Relaxed structures from a DFT study of Al on Si's site next to P on C's site in SiC (P63mc)

They can include metastable forms and reference structures, such as a clean host or a free molecule. Learned potentials proposed many of the starting structures, and made any amorphous part.

A periodic cell (AlC79PSi79), relaxed in HSE06:
160
Lattice="-6.1455 10.6444 0 7.6819 -2.6611 -10.0561 -12.2911 -5.3222 0" pbc="T T T"
C -6.171 -5.282 -8.173
C -3.044 -5.276 -8.171
C -7.685 -2.662 -8.174
C -4.612 -2.659 -8.172
C 1.513 -2.658 -8.173
C 4.554 -2.662 -8.176
C -1.531 -2.64 -8.172
C -9.195 -0.04 -8.173
C -6.142 0 -8.17
C -3.073 -0.004 -8.17
C 0.003 0.006 -8.173
C 3.071 -0.001 -8.171
C -1.54 2.64 -8.173
P -10.756 2.661 -8.217
C -7.627 2.664 -8.169
C -4.587 2.661 -8.172
C 1.538 2.663 -8.17
C -6.146 5.323 -8.169
C -3.079 5.319 -8.173
C -0.028 5.276 -8.176
Si -4.608 -5.99 -7.464
Si -6.163 -3.525 -7.542
Si -3.057 -3.513 -7.545
Si -0.011 -3.546 -7.542
Si -7.669 -0.911 -7.541
Si -4.609 -0.888 -7.545
Si -1.53 -0.876 -7.54
Si 1.531 -0.885 -7.543
Si 4.604 -0.887 -7.536
Si -9.028 1.668 -7.463
Si -6.106 1.775 -7.541
Si -3.068 1.764 -7.541
Si 0.003 1.773 -7.542
Si 3.071 1.774 -7.544
Si -7.676 4.44 -7.531
Si -4.611 4.433 -7.542
Si -1.557 4.401 -7.547
Si 1.535 4.433 -7.536
Si -0.194 6.985 -7.467
Si -3.114 7.096 -7.547
C -9.218 -3.547 -5.654
C -3.076 -3.542 -5.655
C -4.614 -0.889 -5.657
C 1.534 -0.886 -5.651
C -3.073 1.772 -5.653
C 0.001 1.775 -5.65
C -4.612 4.434 -5.65
C -1.542 4.432 -5.658
C -6.151 7.096 -5.654
C -3.08 7.094 -5.658
C -7.677 -6.213 -5.649
C -6.151 -3.544 -5.648
C -10.756 -0.878 -5.648
C -7.681 -0.89 -5.648
C -1.535 -0.882 -5.649
C -12.323 1.757 -5.61
C -9.188 1.76 -5.606
C -6.138 1.774 -5.648
C -7.685 4.435 -5.64
C -10.755 4.47 -5.608
Si -6.157 -5.31 -5.005
Si -7.685 -2.662 -5.022
Si -4.612 -2.659 -5.028
Si -1.541 -2.659 -5.036
Si -9.213 -0.014 -5.005
Si -6.144 -0.002 -5.027
Si -3.079 -0.004 -5.038
Si 0.001 0.002 -5.016
Si 3.076 -0.002 -5.037
Si -10.756 2.661 -5.042
Si -7.662 2.665 -5.003
Si -4.603 2.661 -5.025
Si -1.538 2.662 -5.037
Si 1.537 2.667 -5.036
Si -9.208 5.337 -5.005
Si -6.144 5.325 -5.025
Si -3.076 5.321 -5.03
Si -0.009 5.306 -5.007
Si -4.61 7.982 -5.038
Si -1.556 7.985 -5.007
C -9.204 -5.328 -3.163
C -10.752 -2.646 -3.162
C -3.091 -0.008 -3.165
C -10.756 2.659 -3.152
C -1.538 2.674 -3.164
C -7.695 7.973 -3.163
C -4.598 7.975 -3.164
C -7.684 -2.662 -3.138
C -4.613 -2.663 -3.143
C -12.294 -0.006 -3.132
C -9.218 -0.002 -3.13
C -6.151 -0.002 -3.143
C 0 0 -3.118
C -13.832 2.662 -3.131
C -7.675 2.665 -3.129
C -4.608 2.661 -3.141
C -12.292 5.324 -3.13
C -9.215 5.322 -3.131
C -6.143 5.323 -3.141
C -3.072 5.322 -3.147
Si -10.713 -4.412 -2.54
Si -7.679 -4.436 -2.505
Si -12.291 -1.781 -2.514
Si -9.217 -1.772 -2.505
Si -6.147 -1.775 -2.511
Si -3.074 -1.775 -2.521
Si -13.83 0.885 -2.509
Si -10.756 0.885 -2.512
Si -7.681 0.888 -2.508
Si -4.616 0.885 -2.513
Si -1.579 0.908 -2.542
Si -12.291 3.547 -2.511
Si -9.219 3.545 -2.512
Si -15.368 3.55 -2.514
Si -6.139 3.552 -2.505
Si -3.072 3.551 -2.513
Si -10.752 6.21 -2.508
Si -7.68 6.206 -2.507
Si -4.604 6.208 -2.513
Si -6.146 8.823 -2.541
C -10.634 -4.366 -0.692
C -1.655 0.952 -0.695
C -6.147 8.735 -0.694
C -12.29 -1.778 -0.624
C -9.206 -1.752 -0.616
C -6.146 -1.774 -0.621
C -13.827 0.887 -0.62
C -10.758 0.887 -0.622
C -7.686 0.895 -0.622
C -4.635 0.885 -0.623
C -12.288 3.546 -0.621
C -9.223 3.538 -0.623
C -15.364 3.55 -0.624
C -6.144 3.551 -0.618
C -3.079 3.563 -0.623
C -13.802 6.208 -0.617
C -10.745 6.208 -0.621
C -7.691 6.187 -0.619
C -4.598 6.197 -0.623
C -9.219 8.869 -0.629
Al 0 0 -0.391
Si -10.739 -2.654 -0.016
Si -7.681 -2.661 0
Si -12.293 -0.004 -0.004
Si -9.216 0.012 -0.002
Si -6.159 0.001 -0.003
Si -3.088 0.007 -0.021
Si -13.829 2.662 -0.003
Si -10.757 2.656 0.001
Si -7.681 2.665 -0.002
Si -4.609 2.66 -0.003
Si -1.55 2.663 -0.019
Si -15.349 5.332 -0.015
Si -12.277 5.322 -0.002
Si -9.219 5.309 -0.003
Si -6.143 5.324 -0.002
Si -3.074 5.321 -0.004
Si -10.754 7.983 -0.005
Si -7.682 7.966 -0.02
Si -4.612 7.971 -0.018

A periodic cell (AlC79PSi79), relaxed in DD-r2SCAN (15.1% exact exchange):
160
Lattice="-6.1389 10.6328 0 7.6736 -2.6582 -10.0475 -12.2777 -5.3164 0" pbc="T T T"
C -6.164 -5.277 -8.166
C -3.042 -5.27 -8.164
C -7.677 -2.659 -8.167
C -4.607 -2.655 -8.165
C 1.512 -2.655 -8.166
C 4.549 -2.659 -8.169
C -1.53 -2.637 -8.165
C -9.185 -0.039 -8.165
C -6.135 0 -8.163
C -3.07 -0.004 -8.163
C 0.002 0.006 -8.166
C 3.068 -0.001 -8.164
C -1.538 2.638 -8.166
P -10.744 2.658 -8.21
C -7.619 2.661 -8.162
C -4.583 2.658 -8.165
C 1.536 2.66 -8.163
C -6.14 5.318 -8.162
C -3.076 5.313 -8.166
C -0.028 5.27 -8.169
Si -4.603 -5.985 -7.459
Si -6.156 -3.521 -7.535
Si -3.054 -3.51 -7.538
Si -0.011 -3.542 -7.536
Si -7.661 -0.91 -7.535
Si -4.604 -0.887 -7.539
Si -1.529 -0.875 -7.534
Si 1.529 -0.883 -7.536
Si 4.598 -0.885 -7.53
Si -9.02 1.667 -7.457
Si -6.1 1.773 -7.535
Si -3.065 1.763 -7.535
Si 0.003 1.771 -7.535
Si 3.068 1.772 -7.537
Si -7.668 4.435 -7.524
Si -4.606 4.429 -7.536
Si -1.555 4.397 -7.541
Si 1.533 4.428 -7.529
Si -0.193 6.979 -7.461
Si -3.11 7.088 -7.54
C -4.609 -0.888 -5.652
C -1.541 4.427 -5.653
C -3.077 7.087 -5.652
C -7.669 -6.206 -5.644
C -9.209 -3.543 -5.649
C -6.144 -3.54 -5.643
C -3.072 -3.538 -5.65
C -10.745 -0.877 -5.643
C -7.673 -0.89 -5.643
C -1.533 -0.881 -5.644
C 1.532 -0.885 -5.646
C -12.309 1.755 -5.606
C -9.178 1.758 -5.603
C -6.131 1.772 -5.643
C -3.07 1.77 -5.648
C 0.001 1.773 -5.645
C -7.676 4.431 -5.636
C -4.607 4.429 -5.646
C -10.743 4.465 -5.604
C -6.144 7.089 -5.649
Si -6.15 -5.304 -5.001
Si -7.677 -2.659 -5.018
Si -4.607 -2.656 -5.023
Si -1.539 -2.656 -5.031
Si -9.203 -0.013 -5.001
Si -6.138 -0.002 -5.022
Si -3.076 -0.003 -5.033
Si 0.001 0.003 -5.012
Si 3.072 -0.002 -5.032
Si -10.744 2.659 -5.036
Si -7.654 2.663 -4.999
Si -4.599 2.658 -5.02
Si -1.536 2.659 -5.032
Si 1.535 2.664 -5.031
Si -9.198 5.331 -5.001
Si -6.138 5.319 -5.021
Si -3.073 5.315 -5.026
Si -0.009 5.301 -5.003
Si -4.606 7.973 -5.032
Si -1.554 7.976 -5.003
C -9.194 -5.322 -3.16
C -10.74 -2.643 -3.159
C -3.087 -0.007 -3.162
C -1.537 2.671 -3.161
C -7.687 7.964 -3.16
C -4.594 7.966 -3.161
C -7.676 -2.659 -3.136
C -4.608 -2.66 -3.141
C -12.28 -0.005 -3.13
C -9.208 -0.001 -3.128
C -6.144 -0.001 -3.141
C 0 0 -3.115
C -13.817 2.659 -3.129
C -10.744 2.657 -3.149
C -7.667 2.662 -3.127
C -4.603 2.658 -3.138
C -12.279 5.318 -3.128
C -9.205 5.316 -3.129
C -6.137 5.317 -3.138
C -3.068 5.317 -3.144
Si -10.701 -4.407 -2.536
Si -7.671 -4.431 -2.503
Si -12.278 -1.778 -2.512
Si -9.207 -1.77 -2.503
Si -6.141 -1.773 -2.509
Si -3.071 -1.773 -2.519
Si -13.815 0.884 -2.507
Si -10.745 0.885 -2.509
Si -7.673 0.887 -2.506
Si -4.611 0.884 -2.511
Si -1.578 0.908 -2.538
Si -15.351 3.547 -2.512
Si -12.278 3.543 -2.509
Si -9.209 3.542 -2.509
Si -6.133 3.548 -2.503
Si -3.069 3.548 -2.511
Si -10.741 6.203 -2.506
Si -7.673 6.199 -2.505
Si -4.599 6.201 -2.511
Si -6.14 8.813 -2.537
C -10.623 -4.362 -0.691
C -1.652 0.95 -0.694
C -6.14 8.727 -0.693
C -12.277 -1.776 -0.623
C -9.197 -1.75 -0.616
C -6.139 -1.771 -0.621
C -13.812 0.886 -0.62
C -10.747 0.886 -0.622
C -7.678 0.894 -0.621
C -4.63 0.884 -0.622
C -15.348 3.547 -0.623
C -12.275 3.543 -0.62
C -9.213 3.535 -0.623
C -6.138 3.547 -0.617
C -3.076 3.559 -0.623
C -13.787 6.202 -0.617
C -10.734 6.201 -0.62
C -7.683 6.181 -0.619
C -4.593 6.19 -0.623
C -9.209 8.86 -0.628
Al 0 0 -0.389
Si -10.727 -2.652 -0.016
Si -7.672 -2.657 0
Si -12.28 -0.004 -0.004
Si -9.206 0.012 -0.001
Si -6.152 0.002 -0.002
Si -3.085 0.008 -0.022
Si -13.814 2.66 -0.003
Si -10.745 2.653 0.001
Si -7.673 2.662 -0.002
Si -4.605 2.658 -0.003
Si -1.549 2.66 -0.019
Si -15.333 5.327 -0.015
Si -12.264 5.317 -0.001
Si -9.209 5.304 -0.002
Si -6.136 5.318 -0.002
Si -3.071 5.315 -0.004
Si -10.742 7.975 -0.004
Si -7.673 7.958 -0.02
Si -4.608 7.962 -0.018

A periodic cell (AlC79PSi79), relaxed in r2SCAN:
160
Lattice="-6.1557 10.662 0 7.6947 -2.6655 -10.0772 -12.3115 -5.331 0" pbc="T T T"
C -6.181 -5.291 -8.19
C -3.05 -5.285 -8.188
C -7.698 -2.666 -8.191
C -4.62 -2.663 -8.19
C 1.516 -2.663 -8.19
C 4.562 -2.666 -8.194
C -1.534 -2.645 -8.189
C -9.211 -0.039 -8.19
C -6.152 0 -8.188
C -3.078 -0.004 -8.188
C 0.002 0.006 -8.191
C 3.076 -0.001 -8.188
C -1.542 2.645 -8.19
P -10.774 2.665 -8.234
C -7.64 2.669 -8.187
C -4.595 2.665 -8.189
C 1.54 2.668 -8.187
C -6.157 5.332 -8.186
C -3.085 5.328 -8.191
C -0.028 5.285 -8.193
Si -0.011 -3.551 -7.558
Si -6.173 -3.531 -7.558
Si -3.063 -3.52 -7.56
Si -7.682 -0.912 -7.557
Si -4.616 -0.889 -7.561
Si -1.533 -0.877 -7.556
Si 1.533 -0.886 -7.558
Si 4.611 -0.888 -7.552
Si -6.117 1.778 -7.557
Si -3.073 1.768 -7.557
Si 0.003 1.776 -7.557
Si 3.076 1.777 -7.559
Si -4.619 4.441 -7.558
Si -1.559 4.409 -7.563
Si 1.538 4.44 -7.552
Si -3.118 7.108 -7.563
Si -4.616 -6.003 -7.481
Si -9.045 1.672 -7.48
Si -7.689 4.447 -7.547
Si -0.193 6.998 -7.483
C -7.69 -6.223 -5.66
C -9.234 -3.553 -5.666
C -6.161 -3.55 -5.66
C -3.081 -3.548 -5.667
C -10.774 -0.88 -5.66
C -7.694 -0.892 -5.66
C -4.622 -0.891 -5.669
C -1.538 -0.884 -5.661
C 1.536 -0.887 -5.663
C -6.148 1.777 -5.66
C -3.078 1.775 -5.665
C 0.001 1.778 -5.662
C -7.697 4.443 -5.653
C -4.62 4.442 -5.662
C -1.545 4.439 -5.669
C -6.161 7.108 -5.665
C -3.085 7.106 -5.669
C -12.343 1.76 -5.623
C -9.203 1.763 -5.619
C -10.773 4.477 -5.621
Si -10.774 2.666 -5.051
Si -6.167 -5.318 -5.015
Si -7.698 -2.666 -5.033
Si -4.62 -2.663 -5.038
Si -1.544 -2.663 -5.045
Si -9.229 -0.013 -5.015
Si -6.155 -0.002 -5.037
Si -3.084 -0.003 -5.047
Si 0.001 0.002 -5.027
Si 3.081 -0.002 -5.046
Si -7.675 2.67 -5.014
Si -4.611 2.666 -5.035
Si -1.54 2.667 -5.046
Si 1.539 2.671 -5.046
Si -9.223 5.346 -5.016
Si -6.155 5.334 -5.035
Si -3.081 5.33 -5.04
Si -0.009 5.315 -5.018
Si -4.618 7.995 -5.047
Si -1.558 7.998 -5.018
C -9.219 -5.336 -3.169
C -10.77 -2.65 -3.168
C -4.621 -2.668 -3.15
C -6.161 -0.001 -3.15
C -3.095 -0.007 -3.171
C -10.774 2.664 -3.159
C -1.541 2.678 -3.17
C -3.077 5.331 -3.153
C -7.708 7.986 -3.169
C -4.606 7.988 -3.17
C -7.697 -2.667 -3.145
C -12.314 -0.005 -3.139
C -9.233 -0.002 -3.138
C 0 0 -3.125
C -13.855 2.666 -3.139
C -7.688 2.669 -3.136
C -4.616 2.666 -3.148
C -12.312 5.333 -3.137
C -9.231 5.331 -3.139
C -6.154 5.332 -3.148
Si -10.731 -4.419 -2.543
Si -7.692 -4.443 -2.511
Si -12.311 -1.783 -2.52
Si -9.232 -1.775 -2.51
Si -6.157 -1.778 -2.517
Si -3.079 -1.778 -2.526
Si -13.853 0.887 -2.514
Si -10.774 0.887 -2.517
Si -7.694 0.89 -2.513
Si -4.624 0.887 -2.518
Si -1.582 0.91 -2.545
Si -15.393 3.556 -2.52
Si -12.312 3.553 -2.516
Si -9.234 3.551 -2.517
Si -6.15 3.557 -2.51
Si -3.077 3.557 -2.519
Si -10.77 6.22 -2.513
Si -7.694 6.216 -2.513
Si -4.612 6.218 -2.519
Si -6.157 8.838 -2.544
C -10.653 -4.374 -0.693
C -1.656 0.953 -0.696
C -6.157 8.751 -0.695
C -12.311 -1.781 -0.625
C -9.222 -1.755 -0.618
C -6.156 -1.776 -0.623
C -13.85 0.889 -0.622
C -10.776 0.888 -0.624
C -7.699 0.896 -0.623
C -4.643 0.887 -0.624
C -9.239 3.545 -0.625
C -15.39 3.557 -0.625
C -12.308 3.553 -0.623
C -6.154 3.556 -0.619
C -3.085 3.569 -0.625
C -13.825 6.219 -0.619
C -10.764 6.218 -0.622
C -7.704 6.198 -0.621
C -4.606 6.207 -0.625
C -9.234 8.884 -0.63
Al 0 0 -0.388
Si -10.757 -2.659 -0.016
Si -7.693 -2.665 0
Si -12.314 -0.004 -0.003
Si -9.232 0.012 -0.001
Si -6.169 0.002 -0.002
Si -3.093 0.008 -0.021
Si -13.852 2.667 -0.003
Si -10.775 2.661 0.001
Si -7.694 2.669 -0.002
Si -4.618 2.665 -0.003
Si -1.553 2.667 -0.019
Si -15.375 5.342 -0.015
Si -12.298 5.331 -0.001
Si -9.234 5.318 -0.002
Si -6.153 5.332 -0.002
Si -3.079 5.33 -0.003
Si -10.771 7.997 -0.004
Si -7.694 7.98 -0.02
Si -4.62 7.984 -0.018
